DFT results

In3AsP2 (Imm2) by HSE06 => calculated bandgap energy 1.0 eV
monoclinic Rh7Pt2 (C2/m) by rev-vdW-DF2 => ρ 14.47 g/cm3, decomposition energy (negative if stable) 0 meV/atom, DOS at E_F 1.43 per eV per atom
BiSc4Te3 (R3m), spin-orbit: if heavy by the Boltzmann equation for a metal (r2SCAN, scaled by Ziman's formula, with PBEsol's spin-orbit correction) => phonon-limited resistivity at 77 K from the Ziman formula (r2SCAN, including any spin-orbit correction) 10.00 micro-ohm cm
orthorhombic MgZn2S3 (Cmc2_1) by B3LYP, of the electrons alone, at long wavelengths => birefringence 0.022, optical index n 2.143
monoclinic NbAsO5 (001) (C2/c) by r2SCAN+rVV10 (remark: may be polar) => surface energy σ 1.3 J/m²
geikielite (MgTiO3) (R-3) by r²SCAN => net spin moment 0.0 Bohr magnetons per atom
TiTcB2 (Pnma) by r²SCAN => E_form -0.7 eV/atom
rhombohedral Rb2TiTeO6 (R3) by PBEsol, with HSE06's band energies => weighted hole mobility μ(m*_DOS/m_e)^(3/2) 14 cm² V⁻¹ s⁻¹, in-plane hole mobility (ab plane of a tetragonal, trigonal or hexagonal crystal) 0.0 cm² V⁻¹ s⁻¹
orthorhombic ScNiGe (Pnma) by r2SCAN+rVV10, for the best-conducting or the mean polarisation (remark: above a zero of ε1 at 1.21 eV that is too damped to count) => energy of the first plasmon for the polarisation of highest conductivity or averaged over polarisations 16.85 eV
monoclinic SrLaMnNbO6 (P2_1) by HSE06 => calculated bandgap energy 3.3 eV
Zr8C3O2 (R-3m) by r²SCAN => net spin moment 0.0 Bohr magnetons per atom
orthorhombic Nd3Ni2Sn7 (Cmmm) by r²SCAN => E_form -0.6 eV/atom
cubic MnNi2As (111) (Fm-3m) by r²SCAN => surface energy σ 0.6 J/m²
hexagonal Ta3VSe6 (P6_322) by Meep, on r2SCAN+rVV10 => wire-grid polarisation extinction ratio for 365 nm light 23.5 dB, wire-grid polarizer transmittance at 365 nm 68 %
monoclinic As2Te3 (P2_1/c) by HSE06, with r2SCAN's spin-orbit correction => calculated band gap energy E_g of the photodiode material 1.08 eV
zinc blende BAs (110) by r²SCAN => E_vac − E_VBM 5.3 eV